Computed values

Crystal, Symmetry, System, Functional, Remark, Result
AlAgRbF₆, C2, on the lattice of RbAgGaF6, LDA, "doubtful: the average over energy may be far from the value at the Fermi level itself, and can even change the other way", average DOS within approximately ±0.2 eV of the Fermi level 1.020 states/eV per atom
YTa3Al8, R3m, -, optB88-vdW, -, ΔH_f -0.22 eV per atom
HgNa₂SiS₄, I-42m, -, GGA-PBEsol, -, computed smallest direct gap 1.747 eV
Co2IrSi3, P4/mmm, on the lattice of Ru2IrSi3, LAK, -, average DOS within approximately ±0.2 eV of the Fermi level 0.268 states/eV per atom; spin polarisation near the Fermi level 65.10 %; highest spin moment of any atom 1.251 μB
In₂ScN₃, P-3m1, -0.5% biaxial strain in the (0001) plane, GGA-PBEsol, -, computed energy gap 1.20 eV
ordered Cd₀.₄Mg₀.₆S₀.₄Te₀.₆, R3m, -, PET-MAD-S 1.6 (machine-learned potential), -, cell volume per atom 29.9 A^3/atom
ZrIr2As2, I4/mmm, on the lattice of ZrCo2As2, HSE, -, computed energy gap 0.00 eV
In₄BP₅, R3m, on the lattice of Ga4BP5, GGA-PBEsol, -, average DOS within approximately ±0.2 eV of the Fermi level 0.072 states/eV per atom
AlMg, Pm-3m, -, HSEsol, without LO-TO splitting, top zone-centre optical mode 271 cm^-1
CuYLaGe, Amm2, -, GGA-PBEsol, -, bulk elastic modulus 65 GPa
CaFe2Si2, I4/mmm, +1% uniaxial strain along [100], GGA-PBEsol, -, minimum optical phonon frequency ω_min at the Γ point (imaginary modes negative) 192.4 cm^-1
IrB, P-6m2, -, LDA, -, average DOS within approximately ±0.2 eV of the Fermi level 0.398 states/eV per atom; average band velocity magnitude at E_F 4.443 10⁵ m/s; energy relative to the P4/nmm phase -15.13 meV atom⁻¹
LuLaCa₂, P4mm, -, PET-OMat-S (machine-learned potential), -, arithmetic mean of the Voigt and Reuss shear moduli 11.93 GPa; Young's modulus (Voigt–Reuss–Hill average) 30.47 GPa; elastic stiffness c11 43.20 GPa; elastic stiffness c12 8.06 GPa; elastic stiffness c13 18.48 GPa; elastic stiffness c33 29.22 GPa
Cd2GeSiAsP3, P1, -, GGA-PBEsol, doubtful, ⟨ε_∞⟩ 12.71; long-wavelength index of refraction (isotropic average) 3.565
GaCu₂Pd, P4/mmm, -, LDA, "doubtful: differences from other cells or methods may come from unequal k-meshes, smearings or other settings; without LO-TO splitting", top zone-centre optical mode 248 cm^-1
Ag₃CuSc₄, Im-3m, -, LDA, -, bulk elastic modulus 105 GPa